At the B3LYP-D4/C-PCM with no outer waters level, the hydrated C3H8NO2⁺ ion in solution (singlet, protonated at amine N and carboxyl O; ligand, in any protonation state: β-alaninate) shows an O–H bond length for the most positively charged H of 0.977 Å and a zero-point energy (ZPE) of 321.2 kJ mol⁻¹. At the rev-vdW-DF2 level, the reaction Mo(C6H6)* → Mo* + C6H6* on Mo(321) (remark: this method missed its lab check; the barrier may be far too high, as the path may not begin at the reactant's lowest pose; DFT didn't follow the whole path) shows an activation energy (Ea) relative to the adsorbed reactant state of 1.08 eV. At the RPBE-D3//r²SCAN+rVV10 level, Si2Cl6 on an amorphous HfO2 film surface with [OH] = 6.7 nm⁻² (coverage 0.84 per nm², reacted: split into Si2Cl5 (on O) and Cl (unbound), 1 Si-Cl bond opened) (remark: not checked against measurements; one small patch, and a learned potential made the glass; other products may be lower) shows an adsorption energy with surface reaction, referenced to the gas-phase molecule (exothermic negative) of -1.89 eV. According to B2GP-PLYP-D3(BJ)//ωB97X-D3(BJ), gaseous ScMe2⁻ (singlet, anion of: dimethylscandium) has a ΔE_elec(triplet − singlet) of 0.51 eV. According to r²SCAN+rVV10, the polar Pca2₁ phase of Hf0.5Zr0.5O2 with 6.25 cat.% Sr and compensating vacancies on 3.12% of O sites (stress-free, one quasi-random Hf15Zr15Sr2O62 cell) has an average Bader charge of Sr of 1.60 e, an average Bader charge of Hf of 2.72 e, an average Bader charge of Zr of 2.68 e and an average Bader charge of O of -1.36 e. At the r²SCAN on r²SCAN+rVV10 geometries level, a Cl atom (bonded to Ti, and to Al of the surface; one of 2 alike) of intact adsorbed TiCl4 on pristine Al(111) (coverage 0.91 per nm²) shows a ground-state Bader charge of Cl of -0.79 e, a Bader atomic charge q(Cl) in the core-hole final state, hole charge counted of -0.12 e and a Bader electrons gained by the adsorbate upon core-hole creation (overestimates the charge transfer) of 0.55. At the r²SCAN+rVV10 level, the reaction Al* + 3 F* + 2 SiCl4(g) → Al vacancy + AlFCl2(g) + 2 SiFCl3(g) at a top Al atom (originally bonded to 5 F) on amorphous AlF3 (1.39 nm² cell) (remark: this method missed its lab check on which materials etch; one site of one small amorphous model) shows an overall energy of reaction per atom etched of 3.74 eV. According to PBE0-D3(BJ), gaseous TiCp2I2 has a total dipole moment of 5.72 D, a HOMO energy level of -6.36 eV, a calculated frontier orbital energy gap of 3.58 eV, an E_ZPE of 454.4 kJ mol⁻¹, a standard molar entropy at 298 K of 485 J/(mol K) and a strongest infrared absorption peak, harmonic wavenumber of 847 1/cm. At the r²SCAN on HSE06 geometries level, the C_Si defect in β-Si3N4 [P63/m, no. 176] (charge -1, spin 1/2, about C1 symmetry, nucleus: N with 1 C at 1.44 Å and 2 Si at 1.75 to 1.76 Å, 1.44 Å from the atom with the most spin) (remark: this charge is never the stable one) shows a ¹⁴N quadrupole coupling constant e²qQ/h of -3.54 MHz and a ∫(ρ↑ − ρ↓) dV over the atom's Voronoi cell of 0.046 electrons. At the r²SCAN + 3- and 4-phonon and isotope scattering level, wurtzite BeO (remark: not checked against measurements) shows an average scattering rate τ⁻¹ of 3 THz phonons at 300 K of 12 ns⁻¹, an average scattering rate τ⁻¹ of 4 THz phonons at 300 K of 22 ns⁻¹, an average scattering rate τ⁻¹ of 6 THz phonons at 300 K of 57 ns⁻¹, an average scattering rate τ⁻¹ of 8 THz phonons at 300 K of 85 ns⁻¹, an average scattering rate τ⁻¹ of 12 THz phonons at 300 K of 73 ns⁻¹ and an average scattering rate τ⁻¹ of 16 THz phonons at 300 K of 89 ns⁻¹. At the HSE06-D3//r²SCAN+rVV10 level, SiH2I2 on unpassivated InP(110) (coverage 0.68 per nm², reacted: split into SiH2I (on In and P) and I (on In), 1 I-Si bond opened) (remark: the same calculation in r2SCAN+rVV10 missed its lab check; other products may be lower) shows an adsorption energy with surface reaction, referenced to the gas-phase molecule (exothermic negative) of -2.44 eV. At the transition-state theory on PBE0-D3(BJ)//ωB97M-V with Lindemann falloff level, the gas-phase reaction SiCl3OH → SiCl2O + HCl (remark: the same calculation in ωB97M-V missed its lab check on main-group rates; the saddle lies below the separated products) shows a log10 k(T, p) in s⁻¹ for T = 300 °C, p = 100 Pa, bath gas N2 of -10.0.